Compound & Space group & System & Method & Remark & Specific surface energy [J/m^2] \\
\hline
AlYCO(11$\bar{2}$0) & #186 & t$_{film}$ = 8.6 Å & r²SCAN+D3(BJ) & - & 2.01 \\
Pd$_3$Hf(0001) & #166 & t$_{film}$ = 11.5 Å & PBEsol & - & 1.81 \\
RhVSb(110) & #216 & t$_{film}$ = 6.4 Å & r²SCAN & - & 1.32 \\
ZrCo$_2$Ge$_2$(100) & #139 & t$_{film}$ = 7.5 Å & r²SCAN+rVV10 & - & 2.56 \\
ordered Hf$_{0.8}$Ti$_{0.2}$C(100) & #87 & t$_{film}$ = 14.4 Å & rev-vdW-DF2 & doubtful: it includes the strain energy of another functional's geometry & 2.80 \\
MoHfGe(001) & #62 & t$_{film}$ = 12.4 Å & BEEF-vdW & doubtful: it includes the strain energy of another functional's geometry & 2.19 \\
Sn$_2$Ir$_2$Ba(100) & #129 & t$_{film}$ = 4.5 Å & r²SCAN & - & 0.78 \\
PbCdSn2Te4 & C2/m & (010) surface, 6.6 Å film & PBEsol & - & 0.42 \\
In$_5$N$_2$As$_2$Sb(11$\bar{2}$0) & #160 & t$_{film}$ = 4.0 Å & PET-OMAD-S (machine-learned potential) & - & 0.26 \\
ZnMg$_2$Ba$_3$(110) & #123 & t$_{film}$ = 11.6 Å & vdW-DF2 & doubtful: it includes the strain energy of another functional's geometry & 0.38 \\
AlNb$_2$Ta(110) & #123 & t$_{film}$ = 4.8 Å & rev-vdW-DF2 & doubtful: it includes the strain energy of another functional's geometry & 2.26 \\
MoNbTaP$_3$(010) & #38 & t$_{film}$ = 8.1 Å & r²SCAN+SOC & doubtful: it includes the strain energy of another functional's geometry & 2.56 \\
Rh2Au3Zn4 & P-3m1 & (11-20) surface, 8.6 Å film & PET-OMat-S (machine-learned potential) & - & 1.09 \\
BiScO$_3$(100) & #62 & t$_{film}$ = 8.8 Å & r²SCAN & - & 0.98 \\
ZnIr$_2$Hf(110) & #225 & t$_{film}$ = 8.8 Å & vdW-DF3-opt2 & doubtful: it includes the strain energy of another functional's geometry & 2.27 \\
thortveitite-type cobalt pyroarsenate(110) & - & t$_{film}$ = 14.9 Å & HSE06 & - & 0.34 \\